## Cu3Sn [I4/mmm], (100) surface, 9.6 Å film
r2SCAN results
mean density of states in a window of roughly ±0.2 eV centred on EF: 0.286 states/eV per atom